When a Ga atom (bonded to 5 O; 2.97 Å from the defect) at interstitial H (charge -1; as a hydroxyl; nearest metals Zn at 2.3 Å, Zn at 2.4 Å, Ga at 3.0 Å, In at 3.0 Å and Zn at 3.0 Å) in amorphous InGaZnO4 of low density (5.53 g/cm³) is calculated with LAK on r2SCAN geometries (remark: such values missed their lab check; a learned potential made the glass; metals trap two of the electrons, and in HSE06 such forms are almost never as stable as charge +1; includes a lasting rearrangement of the glass), the ⁷¹Ga quadrupole coupling constant (C_Q) is -17.7 MHz.
We ran HSE06 on r2SCAN geometries on a Ga atom (bonded to 5 O; to 4 O without the defect; 2.35 Å from the defect) at interstitial H (charge +1; as a hydroxyl; nearest metals Ga at 2.4 Å, Zn at 2.6 Å, In at 2.6 Å, Ga at 2.7 Å and Zn at 2.9 Å) in non-crystalline In–Ga–Zn oxide with [In]:[Ga]:[Zn] = 1:3:2 (remark: such values missed their lab check; a learned potential made the glass) and found that its ⁷¹Ga quadrupole coupling constant (C_Q) is -12.9 MHz.
When a Ga atom (bonded to 4 O; 3.52 Å from the defect) at an O vacancy holding one H (charge +1; as H on metal; the missing O was bonded to 1 In, 1 Ga and 1 Zn; nearest metals Ga at 1.7 Å, Zn at 1.9 Å, In at 2.9 Å, Zn at 3.5 Å and Ga at 3.5 Å) in non-crystalline In–Ga–Zn oxide with [In]:[Ga]:[Zn] = 1:2:1 is calculated with LAK on r2SCAN geometries (remark: such values missed their lab check; a learned potential made the glass; includes a lasting rearrangement of the glass), the ⁷¹Ga quadrupole coupling constant (C_Q) is 7.9 MHz.
We ran r2SCAN with semicore states on a Ga atom (bonded to 5 O at 1.83 to 2.02 Å) in a-Ga2O3 (pristine, quenched model 2) (remark: such values missed their lab check; a learned potential made the glass) and found that its ⁷¹Ga quadrupole coupling constant (C_Q) is -18.1 MHz.